First-principles data

VSbS4 (space group C2/m), neutral V vacancy, V-rich
functional: r2SCAN+rVV10
unrelaxed defect formation energy: 6.78 eV
variation of the total magnetic moment: 1 μB

FePdMnAl (space group I4mm, No. 107), random solid solution
functional: r2SCAN
mean abs. μ_spin in Fe spheres: 2.53 μB
mean abs. μ_spin in Pd spheres: 0.06 μB
mean abs. μ_spin in Mn spheres: 3.68 μB

monoclinic CaMgGe2O6 (001) (space group C2/c, No. 15), outermost layer 2 O, subsurface O, from the bulk band edges
functional: HSE06
EA: 2.72 eV

La2Ni3Ru (space group R-3m), (01-12) surface, ending in 2 Ni over La
functional: r2SCAN
WF: 3.52 eV

tetragonal Ca2Zn3Ga4Ge (100) (space group P-4m2, No. 115), outermost layer CaZnGa2Ge, subsurface CaZn2Ga2
functional: r2SCAN
WF: 3.91 eV

FeSnZr (space group I4/mcm, No. 140), random solid solution
functional: r2SCAN
remark: The cell didn't keep the structure that is given, since it was strained by 4%, so its values are those of a distorted form
mean abs. μ_spin in Fe spheres: 2.43 μB
mean abs. μ_spin in Zr spheres: 0.08 μB

monoclinic PdGeSeS2 (100) (space group C2/m, No. 12), outermost layer S, subsurface S and Pd, from the bulk band edges
functional: HSE06
ionization potential (IP): 6.48 eV

Heusler Cu2HfAl (110) (space group Fm-3m, No. 225), outermost layer Cu2HfAl, subsurface Cu2HfAl
functional: r2SCAN
shift of the outer Cu atoms toward the vacuum, relative to the slab midplane: -0.04 Å
shift of the outer Hf atoms toward the vacuum, relative to the slab midplane: 0.02 Å
shift of the outer Al atoms toward the vacuum, relative to the slab midplane: -0.01 Å

orthorhombic BaLaAgSe2S (space group Cmcm, No. 63), H_i
functional: r2SCAN+rVV10 with HSE06 band edges
trap level E_t − E_v (+1/-1): 1.49 eV
trap depth E_c − E_t (+1/-1): 0.82 eV

monoclinic AsSe2 (space group C2, No. 5), F_Se, Wyckoff site 4c, atomic coordinates 0.17, 0.79, 0.85
functional: r2SCAN+rVV10 with HSE06 band edges
remark: further charges may be stable
full width at half maximum of the emission band at 300 K for hole capture at charge -1: 0.35 eV

tetragonal Cu2InAlS4 (space group I-4, No. 82), Co_Cu, Wyck. 2a, frac. coords. 0 0 0, most defect-favoring growth limit
functional: r2SCAN with HSE06 band edges
remark: further charges may be stable
formation energy ΔE_f with the Fermi level at the center of the bandgap: 0.20 eV

monoclinic Ag2Al2Te3Se (001) (space group C2, No. 5), outermost layer Te, subsurface Al, from the bulk band edges
functional: HSE06
ionization potential (IP): 5.86 eV

trigonal Te, Cu_i, Δμ at the growth limit of lowest defect ΔH_f
functional: r2SCAN+rVV10 with HSE06 band edges
formation energy ΔE_f with the Fermi level at the center of the bandgap: 0.85 eV

GeNb2Te4 (space group P21/c)
functional: r2SCAN+rVV10
electron affinity (EA) of a single layer: 4.36 eV
vertical distance between the top and bottom atoms of a layer: 3.78 Å
interlayer distance in the bulk crystal: 7.18 Å
shortest interatomic distance between layers: 3.86 Å

LaNiSn2 (space group Cmcm), (131) surface, ending in Ni over Sn
functional: r2SCAN
WF: 3.84 eV

monoclinic HfI4 (space group C2/c, No. 15), F_I, 8f site at (0.05, 0.37, 0.12), most favorable growth conditions for the defect
functional: r2SCAN+rVV10 with HSE06 band edges
formation energy at the VBM for charge state 0: 0.53 eV

NaCuTiS3 (space group Pnma), Mn on Cu's site
functional: r2SCAN with HSE06 band edges
remark: further charges may be stable
ZPL energy for hole capture by the 0 charge state: 0.73 eV
reorganization energy for hole capture by the q = 0 defect: 0.34 eV
mean phonon energy of the q → q + 1 hole-capture transition with q = 0: 31 meV
HR factor S, lower limit (h⁺ capture, charge state 0): 11.0
classical hole capture barrier (q = 0): 0.12 eV
emission peak energy for radiative hole capture in charge state 0: 0.40 eV

orthorhombic LiH2AsO4 (010) (space group Pna21, No. 33), outermost layer Li, subsurface 2 O, from the bulk band edges
functional: HSE06
ionization potential (IP): 8.89 eV

BiScO4 (space group Cmmm), Mg on Sc's site, in equilibrium with the phases into which the crystal would decompose
functional: r2SCAN with HSE06 band edges
remark: further charges may be stable
formation energy at the VBM for charge state +1: 1.94 eV
formation energy at the VBM for charge state 0: 1.55 eV
formation energy at the VBM for charge state -1: 2.04 eV

bcc Ta (space group Im-3m, No. 229), vacancy-mediated Sn diffusion on the Ta sublattice
functional: r2SCAN
three-dimensional migration energy: 1.02 eV
maximum E_saddle among steps that move the dopant: 0.72 eV
Q_d: 3.72 eV
vacancy formation energy (VFE): 3.05 eV
E_b (solute–vacancy, positive = attractive): 0.34 eV

orthorhombic In2TiO5 (space group Pnma, No. 62), H_i
functional: DD-RSH-CAM
trap level E_t − E_v (+1/0): 4.51 eV
trap depth E_c − E_t (+1/0): 0.00 eV

orthorhombic La6Sn2Si (011) (space group Amm2, No. 38), outermost layer La, subsurface Sn
functional: r2SCAN
WF: 3.00 eV

Al2SiO5 (space group Pnnm), Al on Si's site
functional: r2SCAN with HSE06 band edges
zero-phonon transition energy for electron capture by the q = 0 defect: 4.80 eV
Franck-Condon shift d_FC for capture of an electron by a center of charge 0: 1.53 eV
avg. phonon energy (e⁻ capture at q = 0): 81 meV
lower bound on the Huang–Rhys factor S for electron capture in charge state 0: 18.9
classical electron capture barrier ΔE_b (initial charge 0): 1.74 eV
emission peak energy for radiative electron capture in charge state 0: 3.27 eV

BiIrS (space group P213), Br on S's site
functional: DD-RSH-CAM
remark: further charges may be stable
trap level E_t − E_v (+1/0): 1.19 eV
trap depth E_c − E_t (+1/0): 0.01 eV